Calculated properties

film of rhombohedral KTbS2 (10-14) on cubic boron arsenide (110)
functional: r2SCAN+rVV10
work of separation: 0.404 J/m²
shortest distance across: 1.97 Å
interface dipole: -1.02 eV

film of hexagonal zirconium (10-10) on tetragonal zirconium dihydride (112), fit 3
functional: r2SCAN+rVV10
work of separation: 3.67 J/m²
shortest distance across: 2.14 Å
contact potential: 0.662 eV

film of cubic LaRh2 (110) on monoclinic aluminum niobate (110)
functional: r2SCAN+rVV10
shortest distance across: 2.16 Å
interface dipole: -0.650 eV

cubic lanthanum nitride (100)/orthorhombic iron diarsenide (101)
functional: r2SCAN+rVV10 with HSE06 band edges
valence offset (film less substrate): -0.270 eV
conduction offset (film less substrate): -0.952 eV